Computed values

Q: What does DFT-r2SCAN give for TcAs [P213]?
A: The density ρ is 9.36 g/cc, the E_compound − E_competing phases is 74 meV per atom and the atomization energy per atom is 4.77 eV/atom.

Q: What does DFT-r2SCAN give for orthorhombic CsPt5PbTe2 [Cmmm, no. 65]?
A: The density ρ is 11.87 g/cc, the atomization energy per atom is 4.42 eV/atom and the N(EF) is 0.25 per eV per atom.

Task: estimate the DFT-r2SCAN result for Zr20Co6As21 [P-3m1].
Answer: density ρ 7.02 g/cc, E_compound − E_competing phases 46 meV per atom, atomization energy per atom 5.40 eV/atom and N(EF) 0.22 per eV per atom

Q: What does r2SCAN+rVV10 give for KNaSn2O3 [P213]?
A: The density ρ is 4.50 g/cc, the E_compound − E_competing phases is 84 meV per atom and the atomization energy per atom is 4.09 eV/atom.

Task: estimate the DFT-r2SCAN result for rhombohedral Gd6MnO12 [R-3, no. 148].
Answer: density ρ 7.65 g/cc, atomization energy per atom 6.45 eV/atom and N(EF) 0.293 per eV per atom

Task: estimate the DFT-r2SCAN result for Pd2AuIn [I4/mmm].
Answer: density ρ 13.07 g/cc, E_compound − E_competing phases 11 meV per atom, atomization energy per atom 3.97 eV/atom and N(EF) 0.25 per eV per atom

Q: What does r2SCAN+rVV10 give for monoclinic Tl4HfS4 [P21/c, no. 14]?
A: The density ρ is 7.22 g/cc, the E_compound − E_competing phases is 76 meV per atom and the atomization energy per atom is 4.03 eV/atom.

Task: estimate the DFT-r2SCAN result for tetragonal Fe2ReSi [I4/mmm, no. 139].
Answer: density ρ 11.16 g/cc, atomization energy per atom 5.31 eV/atom and N(EF) 0.733 per eV per atom

Q: What does DFT-r2SCAN give for FeAs [P4/nmm]?
A: The density ρ is 5.16 g/cc, the atomization energy per atom is 3.67 eV/atom and the N(EF) is 0.415 per eV per atom.
Experiment gives FeAs (Pnma) a density of 7.83 g/cm³ (298 K).

Q: What does r2SCANh give for triclinic Cu8MgCd15In7BS32 [P1, no. 1]?
A: The density ρ is 4.66 g/cc and the E_compound − E_competing phases is 31 meV per atom.

Task: estimate the DFT-r2SCAN result for monoclinic Rb2Th4SbO4(AsO4)5 [C2, no. 5].
Answer: density ρ 6.07 g/cc, E_compound − E_competing phases 44 meV per atom and atomization energy per atom 5.48 eV/atom

Q: What does DFT-r2SCAN give for orthorhombic Fe3NiAl4 [Pmma, no. 51]?
A: The density ρ is 5.67 g/cc, the E_compound − E_competing phases is 39 meV per atom, the atomization energy per atom is 4.45 eV/atom and the N(EF) is 0.27 per eV per atom.

Task: estimate the r2SCAN+rVV10 result for stannite copper cadmium germanium selenide.
Answer: density ρ 5.73 g/cc, E_compound − E_competing phases 2 meV per atom and atomization energy per atom 3.46 eV/atom
Experimentally, it has a density of 5.707 g/cm³ (stannite, 300 K, X-ray).

Task: estimate the DFT-r2SCAN result for rhombohedral Lu2CTe [R-3m, no. 166].
Answer: density ρ 9.81 g/cc, E_compound − E_competing phases 12 meV per atom, atomization energy per atom 5.66 eV/atom and N(EF) 0.10 per eV per atom

Task: estimate the DFT-r2SCAN result for monoclinic V3AuC2 [C2/m, no. 12].
Answer: density ρ 9.02 g/cc, E_compound − E_competing phases 65 meV per atom, atomization energy per atom 5.91 eV/atom and N(EF) 0.54 per eV per atom

Task: estimate the r2SCAN+rVV10 result for rhombohedral GaSiS [R-3m, no. 166].
Answer: density ρ 3.37 g/cc, E_compound − E_competing phases 27 meV per atom and atomization energy per atom 4.13 eV/atom